Calculated properties

RuO4/hydroxylated bixbyite In2O3(111), bridging OH density 3.4 nm⁻², coverage 0.56 per nm², intact
functional: r2SCAN+rVV10
minimum O-In distance between adsorbate O and surface In: 2.37 Å
minimum Ru-O distance between adsorbate Ru and surface O: 2.36 Å
largest change in Ru-O bond length on adsorption: 0.043 Å